Compound, Space group, Theory, "Volume, as a learned potential alone relaxes it [Å³ per atom]", "Formation energy, as a learned potential alone relaxes it [eV per atom]", "Energy above rivals, as a learned potential alone relaxes it [meV per atom]"
Th₂PaIrAs₂, "P4/nmm, no. 129", "the learned potential PET-MAD, at its own relaxed structure and not DFT's", 25.38, -1.343, 153
CsMn2F7, Cmce, "a learned potential, which relaxed it where DFT didn't", 13.75, -2.662, 184
Ba4CuO5, P21/m, "a learned potential, which relaxed it where DFT didn't", 19.99, -2.344, 157
ZrIr₂B₂, "Fddd, no. 70", "the learned potential PET-MAD, at its own relaxed structure and not DFT's", 13.82, -0.651, 141
Cr₃GeC, "R3̄c, no. 167", "a learned potential, which relaxed it where DFT didn't", 11.57, 0.028, 127
CaCuAc₂O₆, "P2₁/c, no. 14", "the learned potential PET-MAD, at its own relaxed structure and not DFT's", 13.78, -2.609, 114
MnNiAs, F-43m, "the learned potential PET-OMATPES, at its own relaxed structure and not DFT's", 14.73, -0.469, -74
Cs₃Mn₂F₉, "P1, no. 1", "a learned potential, which relaxed it where DFT didn't", 18.59, -2.916, 48
NiMoO₄, "I4₁md, no. 109", "a learned potential, which relaxed it where DFT didn't", 10.63, -1.710, 82
Cu₃MoO₆, "R3̄, no. 148", "a learned potential, which relaxed it where DFT didn't", 10.87, -1.014, 249
ThSI, "Pmmn, no. 59", "the learned potential PET-MAD, at its own relaxed structure and not DFT's", 36.85, -1.789, 123
HoPd₂Cu₂In, "Imm2, no. 44", "the learned potential PET-OMat, at its own relaxed structure and not DFT's", 16.96, -0.543, 6
Zr₃TiRh₂, "Fmm2, no. 42", "the learned potential PET-MAD, at its own relaxed structure and not DFT's", 19.03, -0.553, 68
SrCu2CdC4N4, Pm, "a learned potential, which relaxed it where DFT didn't", 17.86, 0.035, 349
Sr₂MnO₃, "C2/c, no. 15", "a learned potential, which relaxed it where DFT didn't", 14.84, -2.647, 59
Ta3CAs, P3m1, "a learned potential, which relaxed it where DFT didn't", 14.97, -0.556, 149
CsCaFeTeSe₂, "Cmcm, no. 63", "a learned potential, which relaxed it where DFT didn't", 34.20, -1.185, 89
Heusler ErPd₂Bi, -, "the learned potential PET-OMat, at its own relaxed structure and not DFT's", 20.74, -0.699, 102
K₂NbSb₂, "Ibam, no. 72", "the learned potential PET-MAD, at its own relaxed structure and not DFT's", 37.89, -0.434, 101
Ba₂As, "P3̄m1, no. 164", "the learned potential PET-MAD, at its own relaxed structure and not DFT's", 53.45, -1.122, 28
Mn₂MoO₅, "I4₁/amd, no. 141", "a learned potential, which relaxed it where DFT didn't", 14.04, -1.993, 114
Na₃InCl₆, "Cmcm, no. 63", "the learned potential PET-MAD, at its own relaxed structure and not DFT's", 26.67, -1.817, 16
ZrMoN₃, "Cmcm, no. 63", "a learned potential, which relaxed it where DFT didn't", 10.52, -0.863, 131
LiTiCrH7, P1, "the learned potential PET-OMATPES, at its own relaxed structure and not DFT's", 7.15, -0.198, 87
NaBaTe₄, "P4/nbm, no. 125", "the learned potential PET-MAD, at its own relaxed structure and not DFT's", 35.92, -0.975, 80
Ba3MoO6, P21/c, "a learned potential, which relaxed it where DFT didn't", 16.56, -2.803, 36
Ba₄La₂Ni₃O₁₀, "C2/m, no. 12", "the learned potential PET-OMATPES, at its own relaxed structure and not DFT's", 15.66, -2.456, 147
Hf₃Zn₄Ge₂, "P6̄2m, no. 189", "the learned potential PET-MAD, at its own relaxed structure and not DFT's", 16.45, -0.423, 31
Ba₂ReO₄, "I4/mmm, no. 139", "a learned potential, which relaxed it where DFT didn't", 15.22, -2.496, 41
Ba₃Cd₄Zn₆Al₂, "I4/mmm, no. 139", "the learned potential PET-MAD, at its own relaxed structure and not DFT's", 23.84, -0.276, 29
Ni₂BH, "I4/mcm, no. 140", "a learned potential, which relaxed it where DFT didn't", 7.04, -0.099, 119
LiOsO₃, "Imma, no. 74", "a learned potential, which relaxed it where DFT didn't", 9.77, -1.379, 39